When AlOCl/CdI2 bilayer is calculated with r2SCAN+rVV10 with HSE06 band edges (remark: this method failed a lab check: barrier for holes), the hole barrier from the lower sheet into the upper is 2.26 eV.

When Cmcm ZrSi2(021) on Fddd Sc2S3(001) is calculated with r2SCAN+rVV10, the shortest distance across is 2.29 Å and the interface dipole is 0.501 eV.

When the junction between AlGaN (Al fraction 0.1875) and AlGaN (Al fraction 0.9375), strained to Al0.1875Ga0.8125N (0001) is calculated with HSE06+SOC (remark: this method failed a lab check: barrier for holes), the hole barrier from the first layer into the second is 0.404 eV.

We ran r2SCAN+rVV10 on Fd-3m MgAl2O4(110) on P-4m2 Ga2AsP(100) [zincblende (110)] and found that its work of separation is 1.16 J/m², its shortest distance across is 1.93 Å and its interface dipole is -1.16 eV.

When a film of grossite CaAl4O7(100) on tetragonal GeO2(101) is calculated with r2SCAN+rVV10 with HSE06 band edges, the valence offset (film less substrate) is 0.267 eV and the conduction offset (film less substrate) is 2.40 eV.

When tetragonal NbZrGe (I4/mmm, #139) is calculated with r²SCAN, the density is 7.63 g/cm³, the energy above competing phases is -62 meV/atom, the cohesive energy is 6.11 eV/atom and the states at Fermi level is 0.45 per eV per atom.

When tetragonal Hf3Si2(100) on top of tetragonal MgF2(110) is calculated with r2SCAN+rVV10, the shortest distance across is 2.18 Å and the interface dipole is -0.254 eV.

We ran r²SCAN on Pt3Pd on top of amorphous SiO2 (remark: a learned potential made the glass) and found that its effective work function is 5.03 eV, its work function of the parted electrode is 5.08 eV and its unrelaxed work of separation is 0.467 J/m².

We ran r2SCAN+rVV10 on the Cd(0001)/1L-WSe2 junction and found that its unrelaxed work of separation is 0.420 J/m², its spacing is 3.36 Å, its work function of the contact is 3.86 eV and its change of vacuum level on adding the sheet is 0.115 eV.

When C dissolved in Ag at 850 K is calculated with r²SCAN, the free energy of segregation to grain boundaries is -0.132 eV, the segregation energy at the deepest site is -0.491 eV and the volume added per dissolved atom is 10.6 Å³.

When Im-3m Cs(110) on R-3m RbSmO2(0001) is calculated with r2SCAN+rVV10 with HSE06 band edges (remark: this method failed a lab check: a barrier's change between two metals on one substrate; 4f levels left out), the electron barrier is 4.09 eV and the hole barrier is 0.794 eV.

We ran r2SCAN+rVV10 on cubic ZrO2(111) on top of trigonal La2O2Se(0001) and found that its work of separation is 0.951 J/m², its shortest distance across is 2.06 Å and its interface dipole is 1.16 eV.